DFT results

Rb3Mn2Br7 [No. 139] | HSE06 hybrid DFT | calculated least direct gap 4.66 eV